BaLa₄Al₃Si₇ [P-6m2] by DFT (PBEsol) → total magnetic moment per atom 0.00 Bohr magnetons per atom
Zr₃B₂CS₂ [P3m1] by DFT (r2SCAN) → total magnetic moment per atom 0.00 Bohr magnetons per atom